With r2SCAN+rVV10, we obtain for the reaction O-Mn(iPr-amd)* + H2 → O-MnH* + HiPr-amd (co-reactant's ligand exchange; following O-H* + Mn(iPr-amd)2 → O-Mn(iPr-amd)* + HiPr-amd; the grafted Mn is bonded to one O and one OH of the surface; iPr-amd = N,N'-diisopropylacetamidinato) on hydroxylated (101) surface of α-cristobalite SiO2, 4.9 OH nm⁻², all single silanols (slab model with a 1.63 nm² lateral cell) a Mn-H bond length of the newly formed bond in the product of 1.69 Å.